Calculated properties

wurtzite aluminum nitride (P6_3mc), Ta substitutional on Al (Ta_Al), net charge: +1, unpaired electrons: 1 by r2SCAN => Ta displacement from the ideal lattice site 0.19 Å
OH-terminated amorphous HfO2 (6.7 OH nm⁻²), C atom (bonded to 3 H and O; one of 4 alike) of intact adsorbed Ti(OMe)4, adsorbate coverage of 0.84 per nm² by HSE06 ΔSCF on r2SCAN+rVV10 geometries (remark: not checked against measurements; one small patch, and a learned potential made the glass; a bond of the surface opens) => core-level C 1s binding-energy shift (relative to C bonded to 3 H and O in gaseous Ti(OMe)4) -1.33 eV
step in which adsorbed HfNI2 and adsorbed H react to give adsorbed HfNI and adsorbed HI on Hf/N-terminated HfN(100) by harmonic transition-state theory on r2SCAN+rVV10//rev-vdW-DF2 (remark: the same calculation in rev-vdW-DF2 missed its lab check on barriers; close to its periodic image, so may depend on the cell's size; freeing the products takes more than this barrier; the path's real top is probably higher; only an estimate, as no saddle converged; a reactant or product has no intact minimum) => log10 of the site-normalized forward rate constant in s⁻¹ at unit coverages, 200 °C -21.0, log10 of the site-normalized forward rate constant in s⁻¹ at unit coverages, 300 °C -15.0, log10 of the site-normalized forward rate constant in s⁻¹ at unit coverages, 400 °C -10.9
otherwise unpassivated GaAs(110) surface, reaction CH3* + H* → CH4(g) (recombinative desorption) at two bonded surface atoms (Ga-CH3 and Bi-H), slab model with a 1.35 nm² lateral cell by r2SCAN+rVV10 (remark: not checked against measurements) => overall reaction energy, products separated -0.79 eV, ΔE(ads. products), pre-desorption reaction energy -0.96 eV, desorption energy of the gaseous product 0.17 eV
gaseous RhF6, 10 Pa in 100 Pa of N2 by unimolecular rate theory on CCSD(T)//PBE0-D3(BJ) (remark: the same calculation in ωB97M-V missed its lab check on main-group rates; faster routes may be missing; the program warned about an electronic state) => upper-limit log10 k_tot (k_tot in s⁻¹), single-step unimolecular dissociation, all channels, 100 °C -6.2, upper-limit log10 k_tot (k_tot in s⁻¹), single-step unimolecular dissociation, all channels, 200 °C -1.9, upper-limit log10 k_tot (k_tot in s⁻¹), single-step unimolecular dissociation, all channels, 300 °C 0.7, upper-limit log10 k_tot (k_tot in s⁻¹), single-step unimolecular dissociation, all channels, 400 °C 2.3, temperature where the upper bound to the summed rate of one-step unimolecular decomposition pathways equals 0.01 s⁻¹ 200 °C
α-cristobalite SiO2(101) with 4.9 single silanols per nm², F atom (in a molecule with no bond to the surface; bonded to Br) of intact adsorbed BrF3, coverage 0.61 per nm² by PBEsol ΔSCF on r2SCAN+rVV10 geometries (remark: not checked against measurements; less sure, as electrons probably drifted into a level that the hole pulls down) => F 1s BE relative to that of F bound to Br in BrF3 vapor (1.74 Å from the adjacent heavy atom) -1.78 eV
cubic zinc sulfide (F-43m), sulfur on the zinc site at the undissociated screw dislocation, Burgers vector 1/2⟨110⟩, line along ⟨110⟩, core structure: shuffle set, in the middle of a six-membered ring, one defect per 15.2 Å of line by r2SCAN => dNN(S), bulk, q = 0 2.34 Å, Löwdin partial charge of S in the bulk for the 0 charge state 0.07 e, bulk defect relaxation volume (q = 0) 9.3 Å³
bare Rh(111) surface, C atom (bonded to H and 2 C, and to Rh of the surface; one of 6 alike) of intact adsorbed CoCp2, adsorbate coverage of 1.01 per nm² by r2SCAN ΔSCF on r2SCAN+rVV10 geometries (remark: not checked against measurements; partly dissociated, with a bond stretched by over 18%; includes a rearrangement of the slab) => C 1s BE shift from C with 4 bonded H neighbors in CH4 vapor (WF of the adsorbate-free surface added) -1.48 eV, C 1s binding-energy shift excluding final-state relaxation, with the pre-adsorption surface work function added (reference: C bonded to 4 H in gas-phase CH4) 2.67 eV, final-state (FS) term of the C 1s CLS (ref. C bound to 4 H in CH4 gas, adsorbate-free surface WF added) -4.15 eV